Simulation summary

monoclinic HfO₂, C_{O}-Mg_{Hf} associate, charge state -2, at the O site coordinated by 3 Hf at 2.04–2.14 Å by r2SCAN → Bader charge of one O atom 2.1 Å from the defect center -1.40 e, Bader charge of one Hf atom 2.2 Å from the defect center 2.52 e, Bader charge of one O atom 2.2 Å from the defect center -1.34 e, Bader charge of one Hf atom 2.3 Å from the defect center 2.46 e, Bader charge of one O atom 2.5 Å from the defect center -1.35 e, Bader charge of one O atom 2.7 Å from the defect center -1.35 e
hydroxylated α-Al2O3(0001), with 15.3 bridging OH per nm², surface O atom (bonded to 2 Al, and to Ta of the adsorbate; accepting an H bond from O; level with the adsorbate-free surface's top heavy atom) beside the adsorbed product of the step O-H* + Ta(NtBu)(NEt2)3 → O-Ta(NtBu)(NEt2)2* + HNEt2, coverage 0.73 per nm² by r²SCAN on r²SCAN+rVV10 geometries (remark: the product may have lower forms) → ground-state q_Bader(O) -1.49 e, Bader charge of O with the core hole (hole charge included) -0.88 e